We ran DFT (r2SCAN) on CdSr2RhO5 in Immm, orthorhombic and found that its volume is 14.2 Å³/atom. When TaNbN2 in Cm is calculated with PET-OMAD-S (machine-learned potential), the volume is 12.8 Å³/atom.